Computed values

formula, space group, functional, result
K2SrCdBiSb, Pmc21, r2SCAN+rVV10, energy above hull 0.0 meV/atom; cohesive energy 2.48 eV/atom; density 4.96 g/cm³; formation energy with spin-orbit coupling -0.732 eV/atom
Ca7Y, Fm-3m, DFT-r2SCAN, largest spin moment within a sphere 0.08 μB
TaRuSi, Pnma, DFT-r2SCAN, permittivity at 633 nm (ε1) 7.8; permittivity at 633 nm (ε2) 24
SrZrZn4, P6/mmm, DFT-r2SCAN, plasma frequency 3.56 eV; rms Fermi velocity 5.14 ×10⁵ m/s; resistivity times mean free path 20.9 ×10⁻¹⁶ Ω m²; lowest plasma frequency 2.09 eV; highest plasma frequency 4.11 eV; resistivity times mean free path along best axis 16.3 ×10⁻¹⁶ Ω m²